Computed values

According to r2SCAN ΔSCF on r2SCAN+rVV10 geometries, a C atom (in C5H13InNO; bonded to 2 H, C and In) of the adsorbed product of the step O-InMe(dmp)* + H2O → O-In(OH)(dmp)* + CH4 (earlier: InMe2(dmp) binds at O-H and loses Me as CH4; dmp = 3-dimethylaminopropyl) on hydroxylated wurtzite ZnO(0001), with 5.6 bridging OH per nm² (coverage 0.92 per nm²) (remark: its lab check passed, but had no case like this; the slab has an unscreened polarization field; the slab's own field lowers the top's lines by roughly 0.2 eV against the substrate's; the product may have lower forms) has a BE(C 1s) relative to E_vac of the surface prior to adsorption (single-line experimental calibration) of 287.37 eV.

According to HSE06 ΔSCF on r2SCAN+rVV10 geometries, a C atom (in C9H21O3Ti; bonded to 3 H and C; one of 6 alike) of the adsorbed product of the step Ti(OiPr)4 → Ti(OiPr)3* + OiPr* on bare monoclinic HfO2(-111) (coverage 0.76 per nm²) (remark: its lab check passed, but had no case like this; the product may have lower forms) has a BE(C 1s) relative to E_vac of the surface prior to adsorption (single-line experimental calibration) of 290.18 eV.

At the PBEsol ΔSCF on r2SCAN+rVV10 geometries level, a C atom (bonded to O and 2 C; one of 3 alike) of intact adsorbed Ir(acac)3 on adsorbate-free Ir (111) facet (coverage 0.63 per nm²) (remark: its lab check passed, but had no case like this; a charge-transfer final state, so the main line may lie higher) shows a C 1s binding energy (referenced to the Fermi level, calibrated to one measured line) of 286.10 eV.

According to HSE06 ΔSCF on r2SCAN+rVV10 geometries, a C atom (bonded to 2 C and 2 Co) of intact adsorbed dicobalt hexacarbonyl tert-butylacetylene on bare α-Al2O3(0001) (coverage 0.73 per nm²) (remark: its lab check passed, but had no case like this; a bond of the surface opens) has a BE(C 1s) relative to E_vac of the surface prior to adsorption (single-line experimental calibration) of 290.23 eV.

According to r2SCAN ΔSCF on r2SCAN+rVV10 geometries, a C atom (bonded to H, 2 C and Ru; one of 5 alike) of intact adsorbed RuCpEt(CO)2 on clean TiN(100) surface (coverage 0.86 per nm²) (remark: its lab check passed, but had no case like this; the hole is probably overscreened in this small cell; a charge-transfer final state, so the main line may lie higher) has a C 1s binding energy (referenced to the Fermi level, calibrated to one measured line) of 285.60 eV.

According to r2SCAN ΔSCF on r2SCAN+rVV10 geometries, a C atom (in C9H15Pt; bonded to H, 2 C and Pt, and to Pt of the surface; one of 2 alike) of the adsorbed product of the step Pt(MeCp)Me3 → C9H15Pt* + H* (Pt(MeCp)Me3 dissociates at a C-H bond of the ring's methyl) on adsorbate-free Pt (111) facet (coverage 0.94 per nm²) (remark: its lab check passed, but had no case like this; the program warned about the relaxation's electronic state; the product may have lower forms) has a C 1s binding energy (referenced to the Fermi level, calibrated to one measured line) of 284.47 eV.